Computed values

single Si atom adsorbed on V(110) | transition-state theory on PBEsol (remark: the same calculation in r2SCAN+rVV10 missed its lab check on barriers) | rate constant k_hop(25 °C) per path, easiest direction: 1.1e+09 s⁻¹ | rate constant k_hop(100 °C) per path, easiest direction: 6e+09 s⁻¹ | rate constant k_hop(250 °C) per path, easiest direction: 4.2e+10 s⁻¹ | rate constant k_hop(400 °C) per path, easiest direction: 1.2e+11 s⁻¹
a single Si adatom on bare NiAl(110) | transition-state theory on r2SCAN+rVV10 (remark: this method missed its lab check on barriers) | rate constant k_hop(25 °C) per path, easiest direction: 4000 s⁻¹ | rate constant k_hop(100 °C) per path, easiest direction: 290000 s⁻¹ | rate constant k_hop(250 °C) per path, easiest direction: 3.8e+07 s⁻¹ | rate constant k_hop(400 °C) per path, easiest direction: 5.8e+08 s⁻¹
single Ge atom adsorbed on Ta(110) | transition-state theory on r2SCAN+rVV10 (remark: this method missed its lab check on barriers) | rate constant k_hop(25 °C) per path, easiest direction: 27 s⁻¹ | rate constant k_hop(100 °C) per path, easiest direction: 4700 s⁻¹ | rate constant k_hop(250 °C) per path, easiest direction: 1.7e+06 s⁻¹ | rate constant k_hop(400 °C) per path, easiest direction: 4.6e+07 s⁻¹
one adsorbed Pd atom on the bare (110) surface of GaAs | transition-state theory on r2SCAN+rVV10 (remark: this method missed its lab check on barriers; it lies within the top layers, so is no ordinary adatom) | rate constant k_hop(25 °C) per path, easiest direction: 25000 s⁻¹ | rate constant k_hop(100 °C) per path, easiest direction: 930000 s⁻¹ | rate constant k_hop(250 °C) per path, easiest direction: 5.8e+07 s⁻¹ | rate constant k_hop(400 °C) per path, easiest direction: 5.8e+08 s⁻¹
a single Ir adatom on Au(111) under 3% of biaxial tension | transition-state theory on r2SCAN+rVV10 (remark: not checked against measurements; the adatom is metastable, as it's lower once it enters or rearranges the surface; functionals disagree on its spin) | rate constant k_hop(25 °C) per path, easiest direction: 2.3e+09 s⁻¹ | rate constant k_hop(100 °C) per path, easiest direction: 9.8e+09 s⁻¹ | rate constant k_hop(250 °C) per path, easiest direction: 5e+10 s⁻¹ | rate constant k_hop(400 °C) per path, easiest direction: 1.3e+11 s⁻¹
lone rhodium adatom on a hexagonal BN monolayer | transition-state theory on HSE06//r2SCAN+rVV10 with r2SCAN+rVV10's prefactor (remark: the same calculation in r2SCAN+rVV10 missed its lab check on barriers; only a scale, as the barrier is under 3 kT) | rate constant k_hop(25 °C) per path, easiest direction: 2.6e+11 s⁻¹ | rate constant k_hop(100 °C) per path, easiest direction: 3.5e+11 s⁻¹ | rate constant k_hop(250 °C) per path, easiest direction: 4.9e+11 s⁻¹ | rate constant k_hop(400 °C) per path, easiest direction: 6e+11 s⁻¹
lone Re atom on otherwise adsorbate-free θ-TaN(0001) with Ta as the outermost layer | transition-state theory on RPBE with rev-vdW-DF2's prefactor (remark: the same calculation in r2SCAN+rVV10 missed its lab check on barriers) | rate constant k_hop(25 °C) per path, easiest direction: 2.2e+06 s⁻¹ | rate constant k_hop(100 °C) per path, easiest direction: 3.5e+07 s⁻¹ | rate constant k_hop(250 °C) per path, easiest direction: 8.1e+08 s⁻¹ | rate constant k_hop(400 °C) per path, easiest direction: 4.6e+09 s⁻¹
a single Pt adatom on Ir(111) under 1.5% of biaxial compression | transition-state theory on PBEsol with r2SCAN+rVV10's prefactor (remark: not checked against measurements) | rate constant k_hop(25 °C) per path, easiest direction: 4.1e+07 s⁻¹ | rate constant k_hop(100 °C) per path, easiest direction: 3.5e+08 s⁻¹ | rate constant k_hop(250 °C) per path, easiest direction: 3.9e+09 s⁻¹ | rate constant k_hop(400 °C) per path, easiest direction: 1.5e+10 s⁻¹
Ni adatom on single-layer 1T-SnS2 | transition-state theory on HSE06//r2SCAN+rVV10 with r2SCAN+rVV10's prefactor (remark: the same calculation in r2SCAN+rVV10 missed its lab check on barriers; the program warned about an electronic state; may depend on the cell and k-mesh; assumes that the spin changes freely along the path) | rate constant k_hop(25 °C) per path, easiest direction: 2.2e-07 s⁻¹ | rate constant k_hop(100 °C) per path, easiest direction: 0.0020 s⁻¹ | rate constant k_hop(250 °C) per path, easiest direction: 65 s⁻¹ | rate constant k_hop(400 °C) per path, easiest direction: 21000 s⁻¹
Cu on Rh(111)-supported pseudomorphic bilayer Co (one adatom) | transition-state theory on r2SCAN+rVV10 with PBEsol's prefactor (remark: not checked against measurements; the search for paths was incomplete; a lower site may have been missed; the adatom is metastable, as it's lower once it enters or rearranges the surface; the added element's arrangement is assumed) | rate constant k_hop(25 °C) per path, easiest direction: 2.3e+10 s⁻¹ | rate constant k_hop(100 °C) per path, easiest direction: 5.8e+10 s⁻¹
single C atom adsorbed on Fe(100) | transition-state theory on r2SCAN+rVV10 (remark: this method missed its lab check on barriers; the prefactor is assumed, and may be tenfold off) | rate constant k_hop(25 °C) per path, easiest direction: 2.1e-10 s⁻¹ | rate constant k_hop(100 °C) per path, easiest direction: 8.7e-06 s⁻¹ | rate constant k_hop(250 °C) per path, easiest direction: 1.7 s⁻¹ | rate constant k_hop(400 °C) per path, easiest direction: 1600 s⁻¹
one Ir adatom on strained Al(111) (ε_xx = ε_yy = +1.5%) | transition-state theory on RPBE (remark: not checked against measurements; the adatom is metastable, as it's lower once it enters or rearranges the surface; it's partly embedded in the top layer; the prefactor is assumed, and may be tenfold off) | rate constant k_hop(25 °C) per path, easiest direction: 7.2e+07 s⁻¹ | rate constant k_hop(100 °C) per path, easiest direction: 8.9e+08 s⁻¹ | rate constant k_hop(250 °C) per path, easiest direction: 1.7e+10 s⁻¹ | rate constant k_hop(400 °C) per path, easiest direction: 9.1e+10 s⁻¹
one Al adatom on strained Cu(100) (ε_xx = ε_yy = +1.5%) | transition-state theory on PBEsol with r2SCAN+rVV10's prefactor (remark: not checked against measurements) | rate constant k_hop(25 °C) per path, easiest direction: 2200 s⁻¹ | rate constant k_hop(100 °C) per path, easiest direction: 180000 s⁻¹ | rate constant k_hop(250 °C) per path, easiest direction: 2.6e+07 s⁻¹ | rate constant k_hop(400 °C) per path, easiest direction: 4.1e+08 s⁻¹
single Ti atom adsorbed on Hf(0001) | transition-state theory on PBEsol (remark: the same calculation in r2SCAN+rVV10 missed its lab check on barriers; only a scale, as the barrier is under 3 kT) | rate constant k_hop(25 °C) per path, easiest direction: 3.1e+11 s⁻¹ | rate constant k_hop(100 °C) per path, easiest direction: 4.4e+11 s⁻¹ | rate constant k_hop(250 °C) per path, easiest direction: 6.6e+11 s⁻¹ | rate constant k_hop(400 °C) per path, easiest direction: 8.3e+11 s⁻¹
single Al atom adsorbed on W(211) | transition-state theory on PBEsol (remark: the same calculation in r2SCAN+rVV10 missed its lab check on barriers) | rate constant k_hop(25 °C) per path, easiest direction: 83000 s⁻¹ | rate constant k_hop(100 °C) per path, easiest direction: 3e+06 s⁻¹ | rate constant k_hop(250 °C) per path, easiest direction: 1.7e+08 s⁻¹ | rate constant k_hop(400 °C) per path, easiest direction: 1.7e+09 s⁻¹
Pt adatom on monolayer WSe2, biaxial tensile strain ε = 3%, single-adatom limit | transition-state theory on rev-vdW-DF2 with r2SCAN+rVV10's prefactor (remark: the same calculation in r2SCAN+rVV10 missed its lab check on barriers) | rate constant k_hop(25 °C) per path, easiest direction: 10 s⁻¹ | rate constant k_hop(100 °C) per path, easiest direction: 2300 s⁻¹ | rate constant k_hop(250 °C) per path, easiest direction: 1e+06 s⁻¹ | rate constant k_hop(400 °C) per path, easiest direction: 3.1e+07 s⁻¹